DFT results

| crystal | case | theory | remark | result |
|---|---|---|---|---|
| isolated neutral Be–Bi diatomic system | lowest electronic state found, relative to the separated-atom limit | scalar-relativistic PBE0 | not checked against measurements | interaction energy (0.45 Å apart) 779.7 eV; interaction energy (0.5 Å apart) 583.7 eV; interaction energy (0.6 Å apart) 344.6 eV; interaction energy (0.7 Å apart) 208.1 eV |
| α-cristobalite SiO2(101) with single silanols (one OH per surface Si) at 4.9 per nm² | reaction O-WCl4* + AlMe3 → O-WMeCl3* + AlMe2Cl (ligand swap with a co-reactant; following O-H* + WCl5 → O-WCl4* + HCl; the grafted W is bonded to one O and one OH of the surface), 1.63 nm² slab cell | r2SCAN+rVV10 | - | W-C distance at the transition state (a bond that the reaction forms) 2.22 Å; Al-Cl distance at the transition state (a bond that the reaction forms) 2.21 Å; C-Al distance at the transition state (a bond that the reaction breaks) 2.34 Å; W-Cl distance at the transition state (a bond that the reaction breaks) 2.61 Å; lower bound on the transition state's imaginary frequency 25 cm-1 |